Simulation summary

monoclinic CsAuSe3 (#15), +3.6% shear strain between [001] and [010] by vdW-DF-cx → calculated smallest direct gap 1.058 eV
chalcopyrite zinc tin antimonide, -1% uniaxial strain along [110] by PET-MAD-S 1.6+D3(BJ) (machine-learned potential) → volume 30.7 Å³ per atom